formula, symmetry, case, functional, result
PdCs2I2Br4, I4/mmm, -, r2SCAN+rVV10, Br 4p orbital occupancy per atom 5.5; mean energy of the filled bromine 4p states measured from the valence band edge -1.96 eV
AlAsO4, Cmmm, -, HSE06, calculated band-gap energy 3.58 eV
Zn3Sr2, Cmcm, -, r2SCAN, imaginary part of the dielectric constant due to interband transitions at 0.5 eV 77; imaginary part of the dielectric constant due to interband transitions at 0.75 eV 35; imaginary part of the dielectric constant due to interband transitions at 1 eV 25; imaginary part of the dielectric constant due to interband transitions at 1.25 eV 24; imaginary part of the dielectric constant due to interband transitions at 1.5 eV 16; imaginary part of the dielectric constant due to interband transitions at 2 eV 8.2
PbCo2(HPO4)(PO4)(OH)·H2O, P21/m, -, r2SCAN+U, magnetic moment 0.16 Bohr magnetons per atom
Ra2PuO10P2, C2/m, -, r2SCAN, P–O nearest-neighbor distance 1.52 Å; Pu–O nearest-neighbor distance 1.75 Å; Ra–O nearest-neighbor distance 2.73 Å
SnAgAsSe3, P21/m, -, r2SCAN+rVV10, Vzz(Ag) -4.77 ×10²¹ V/m²; (Vxx − Vyy)/Vzz at the Ag site 0.37; Vzz(Sn) 9.86 ×10²¹ V/m²; (Vxx − Vyy)/Vzz at the Sn site 0.21; Vzz(As) -7.36 ×10²¹ V/m²; (Vxx − Vyy)/Vzz at the As site 0.21
SnPd2Se3, P-3m1, Sn-119 Mossbauer data, r2SCAN, isomer shift at Sn nuclei (CaSnO3 or SnO2 standard) 2.94 mm/s; Mössbauer quadrupole splitting of tin 0.60 mm/s; Vzz(Sn) -7.18 ×10²¹ V/m²; (Vxx − Vyy)/Vzz at the Sn site 0.00
C32H30O8S2, P-1, -, r2SCAN+rVV10, H–O nearest-neighbor distance 1.01 Å; C–H nearest-neighbor distance 1.08 Å; C–O nearest-neighbor distance 1.23 Å; C–C nearest-neighbor distance 1.36 Å; C–S nearest-neighbor distance 1.77 Å